Calculated properties

## gas-phase negative ion formation via e⁻ + SF₅ → SF₄ + F⁻
B2GP-PLYP-D3(BJ)//ωB97X-D3(BJ) results
remark: not checked against measurements
thermochemical threshold energy at 0 K: -1.74 eV

## wurtzite gallium nitride, point defect Caᵢ, in the lowest-lying minimum on its diffusion path
PBEsol results
remark: not checked against measurements
relaxation volume (charge +2, Fermi level at the valence band top): 20.0 Å³
relaxation volume (charge +2, Fermi level at the conduction band bottom): 31.2 Å³

## diamond cubic Si (Fd-3m), Zn on Si's site, charge -1, spin 1/2, about Cs symmetry, nucleus: Si with 4 Si at 2.35 to 2.36 Å, 3.8 Å from the atom with the most spin
HSE06 results
remark: the isotropic part lacks core polarization
isotropic ²⁹Si hyperfine coupling a: -14.4 MHz
axial ²⁹Si hyperfine coupling b (A∥ = a + 2b): -4.46 MHz

## cubic yttrium oxide, Al_Y–Hᵢ pair, ground-state structure at each charge state q
HSE06 results
remark: the supercell may bias an open shell's anisotropy; not checked against measurements
transition level above the valence band top at a hydrostatic volume change of -1.5% (+2/+1): 0.607 eV
transition level above the valence band top at a hydrostatic volume change of +1.5% (+2/+1): 0.690 eV
transition level above the valence band top at -2% biaxial strain in the (001) plane in the most favourable orientation (+2/+1): 0.572 eV
transition level above the valence band top at +2% biaxial strain in the (001) plane in the most favourable orientation (+2/+1): 0.702 eV
transition level above the valence band top at -1% strain under uniaxial stress along [110] in the most favourable orientation (+2/+1): 0.640 eV
transition level above the valence band top at +1% strain under uniaxial stress along [110] in the most favourable orientation (+2/+1): 0.673 eV

## gas-phase reaction Al(CH3)Cl2 → AlCl + CH3Cl
PBE0-D3(BJ) results
remark: not checked against measurements
reaction enthalpy at 298 K: 292.6 kJ/mol
reaction entropy at 298 K and 1 bar: 131 J/(mol K)

## aqueous cleavage of the Hf-O bond of Hf(OH)3-OAl(OH)2(H2O) (a cluster model of doped or mixed HfO2) by HF with H3O⁺, 3 extra explicit H2O, [preassociated etchant] = 1 M, via initial coordination of the entering group to the metal
r2SCAN-D4/SMD//B3LYP-D4 results
remark: this method missed its lab check; the metal has fewer neighbors than in many solids, so may react far more easily than its film; the metal may hold too few waters; ωB97M-V's barriers on metals are below measured ones; forms with a further bridge, which can be much lower, were left out
Gibbs energy barrier at 25 °C (largest rise from the reactants or any minimum reached first): 41.8 kJ/mol
log10 of the Eyring rate per bond in s⁻¹ (25 °C, 1 mol/L of preassociated etchant): 5.5

## a free-standing (100) film of 3 cation layers cut from body-centred tetragonal (P42/mnm) ZnO, indexed on a 5.5 × 5.5 × 3.3 Å cell, bare
HSE06 on r2SCAN+rVV10 geometries results
remark: this method missed its lab check; the k-mesh can miss a band edge
ionisation energy (from the bulk band edge, mean of both faces): 6.80 eV

## C₂H₄ adsorbed on a bare RuAl(110) slab, molecular adsorption, coverage 1.00 nm⁻²
rev-vdW-DF2 results
remark: the same calculation in r2SCAN+rVV10 missed its lab check
adsorption energy (negative if bound): -1.38 eV

## gas-phase dissociation BCl2(OPh) → BCl2 + OPh
ωB97M-V//ωB97X-D3(BJ) results
remark: not checked against measurements
bond dissociation energy at 0 K: 5.00 eV

## Os2Al3 (I4/mmm), averaged over orientations, single crystal with fully diffuse surfaces
RPBE + a Boltzmann size-effect model results
remark: not checked against measurements; its bulk resistivity comes from a calculation that missed its lab check
square-wire resistivity at 295 K (5 nm wide): 71.9 μΩ cm
square-wire resistivity at 295 K (10 nm wide): 47.8 μΩ cm
square-wire resistivity at 295 K (20 nm wide): 35.7 μΩ cm
square-wire resistivity at 295 K (50 nm wide): 28.6 μΩ cm

## wurtzite aluminum nitride, Hᵢ–Nᵢ pair, charge -2, Cs symmetry, local vibrational mode: the 2nd highest of 4
r2SCAN results
share of the mode's kinetic energy (on the defect's H): 0.94
angle of the motion from the c axis (for the defect's H): 76 degrees

## Pt(MeCp)(CH3)3 adsorbed on Si-terminated PtSi(011) (axes b < a < c)
optB88-vdW//rev-vdW-DF2 results
remark: the same calculation in rev-vdW-DF2 missed its lab check on binding energies
harmonic free energy of adsorption at 10 Pa (200 °C): 0.32 eV
harmonic free energy of adsorption at 10 Pa (300 °C): 0.60 eV
harmonic free energy of adsorption at 10 Pa (400 °C): 0.89 eV

## amorphous InGaZnO4 of low density (5.53 g/cm³), Ga atom (bonded to 4 O; 3.17 Å from the defect) at interstitial H (charge -1; as H on metal; nearest metals In at 1.9 Å, In at 2.3 Å, Ga at 3.2 Å, In at 3.2 Å and In at 3.3 Å)
HSE06 on r2SCAN geometries results
remark: such values missed their lab check; a learned potential made the glass; usually not the lowest form at this charge; the sign means little, as η is near 1
quadrupole coupling C_Q of ⁷¹Ga: -21.3 MHz

## the aqueous cleavage of the Si-O bond of Si(CH2Cl)(OH)2-OSiH3 (a cluster model of a low-k film or a silane's monolayer) by HF, 3 further explicit waters, etchant at 1 mol/L, associative path
ωB97M-V/SMD//B3LYP-D4 results
remark: this method missed its lab check
gas-phase electronic part of the Gibbs energy barrier at 25 °C: 34.4 kJ/mol
continuum solvation part of the Gibbs energy barrier at 25 °C: -40.9 kJ/mol
zero-point part of the Gibbs energy barrier at 25 °C: 6.4 kJ/mol
thermal enthalpy part of the Gibbs energy barrier at 25 °C: -3.0 kJ/mol
entropic (-TΔS) part of the Gibbs energy barrier at 25 °C: 57.7 kJ/mol

## gas-phase reaction P(NMe2) → P + NMe2
PBE0-D3(BJ) results
P-N distance to the leaving ligand in the reactant: 1.648 Å
total Wiberg-Mayer bond order to the leaving ligand: 1.40
relaxed force constant of the bond that breaks: 506 N/m
Bader charge on the leaving ligand in the reactant: -0.61 e
electronic dissociation energy to unrelaxed fragments: 288 kJ/mol

## arsenic atom replacing sulfur in a free-standing 1T-PtS₂ monolayer
r2SCAN+rVV10 results
remark: not checked against measurements
formation energy when neutral (from solid As and α-S): 1.31 eV